Computed values

* cubic TiV<sub>2</sub>Mo (space group Fm-3m): PET-OMat-S (machine-learned potential) Voigt–Reuss–Hill shear modulus 14.44 GPa, Hill-averaged Young's modulus 42.07 GPa, elastic stiffness c11 216.0 GPa, elastic stiffness c12 136.5 GPa, elastic stiffness c44 6.15 GPa, Hill-averaged Poisson ratio 0.457
* kesterite Ag<sub>2</sub>ZnSiSe<sub>4</sub>: r2SCAN lowest zone-center optical phonon frequency (negative if imaginary) 21.56 cm^-1, average lattice thermal conductivity at 300 K 0.637 W m⁻¹ K⁻¹, κ<sub>ph</sub>(300 K) perpendicular to the c axis 0.672 W m⁻¹ K⁻¹, κ<sub>L</sub>,c(300 K) 0.568 W m⁻¹ K⁻¹, κ<sub>l</sub>,avg (300 K, no isotope scattering) 0.641 W m⁻¹ K⁻¹
* ScCu4Au (space group F-43m), on the lattice of ScNi4Au: r2SCAN mean distance to the closest neighbouring atom 2.522 angstrom, mean bond length between the Cu site and its 6 nearest neighbours 2.388 angstrom
* monoclinic Al<sub>3</sub>PAsSb (space group Cm): optPBE-vdW volume 25 Å³/atom